First-principles data

- clean a-HfO2 surface, reaction Mo(PhEt)2 → Mo(PhEt)* + PhEt (Mo(PhEt)2 = bis(ethylbenzene)molybdenum), 1.19 nm² supercell: optB88-vdW//r²SCAN+rVV10 (remark: r2SCAN+rVV10 missed its lab check on barriers; a higher saddle may lie on the way; a lower path may exist; an unconfirmed saddle; crowded by its periodic images; one patch of a glass that a learned potential made) barrier height measured from the adsorbed state 1.68 eV
- bare TiN(100), reaction C2H6ClSi* → CH3* + CH3ClSi* at a full inhibitor layer of dichlorodimethylsilane (bound by SiMe2Cl2 → SiC2H6Cl* + Cl*; 1.7 per nm²), 1.78 nm² cell: RPBE//r²SCAN+rVV10 (remark: r2SCAN+rVV10 missed its lab check on layers' densities and losses) activation barrier 2.02 eV